Computed values

Q: What does hybrid DFT (HSE06) give for La2CuFeO6 (P21/c, #14)?
A: The volume is 11.8 Å3/atom.

Q: What does r²SCAN+U give for K4Fe3GaO8 (Cc, #9)?
A: The E(lowest collinear) − E(spin spiral) is 5.4 meV per magnetic atom, the spin-spiral twist rate q is 190 ° per nm, the real-space periodicity of the spiral magnetic order is 19 Å and the canting angle from collinear alignment of the spin spiral's closest spins that rotate relative to each other is 79 °.